Calculated properties

gaseous NbCl5(thf), name: pentachloro(tetrahydrofuran)niobium by ωB97M-V without VV10//ωB97X-D3(BJ) (remark: not checked against measurements) => mean static electronic polarizability 25.5 Å³
gaseous CoF(iPr-amd), name: (N,N'-diisopropylacetamidinato)fluorocobalt by ωB97M-V without VV10//ωB97X-D3(BJ) (remark: not checked against measurements) => mean static electronic polarizability 20.9 Å³
gaseous NiH(iPr-amd), name: (N,N'-diisopropylacetamidinato)hydridonickel by ωB97M-V without VV10//ωB97X-D3(BJ) (remark: not checked against measurements) => mean static electronic polarizability 21.7 Å³